First-principles data

Within transition-state theory on r²SCAN+rVV10, the reaction Si-O + H2 → Si-H + H-O of one molecule with one Si-O bond in non-crystalline SiO₂ (attack at the Si of one SiO4 unit, 1.64 Å bond picked for low final-state energy, leaving O shared by 2 Si with a bridging angle of 157°) (remark: not checked against measurements; a learned potential made the glass; no tunnelling or back reaction) is found to have a log10 of the prefactor in s⁻¹ (including the zero-point term, 25 °C) of 11.9, a log10 of the rate constant in s⁻¹ (once the molecule is beside the bond, 400 °C) of -4.7, a log10 of the rate per bond in s⁻¹ (in equilibrium with the gas at 1 bar, 400 °C) of -11.5, a log10 of the prefactor in s⁻¹ (including the zero-point term, 400 °C) of 11.9, a log10 of the rate constant in s⁻¹ (once the molecule is beside the bond, 900 °C) of 2.2 and a log10 of the rate per bond in s⁻¹ (in equilibrium with the gas at 1 bar, 900 °C) of -3.9. Within transition-state theory on r²SCAN+rVV10, the reaction Ge-O + H2O → Ge-OH + H-O of one molecule with one Ge-O bond in amorphous GeO2 (at one 1.77 Å bond picked for a low transition state and for a low product, with the attacked Ge bonded to 4 O, and the leaving O to 2 Ge at an angle of 114° to the bond) (remark: not checked against measurements; a learned potential made the glass; no tunnelling or back reaction) is found to have a log10 of the prefactor in s⁻¹ (including the zero-point term, 25 °C) of 14.9, a log10 of the rate constant in s⁻¹ (once the molecule is beside the bond, 400 °C) of 10.0, a log10 of the rate per bond in s⁻¹ (in equilibrium with the gas at 1 bar, 400 °C) of 5.7, a log10 of the prefactor in s⁻¹ (including the zero-point term, 400 °C) of 14.0, a log10 of the rate constant in s⁻¹ (once the molecule is beside the bond, 900 °C) of 11.4 and a log10 of the rate per bond in s⁻¹ (in equilibrium with the gas at 1 bar, 900 °C) of 5.4.